Calculated properties

Crystal	Space group	Theory	Remark	Electron effective mass m* [mₑ]
BaAgSbO4	P-42c	TASK	-	0.62
IrAlCl6	C2/m	r²SCAN+rVV10	doubtful	2.80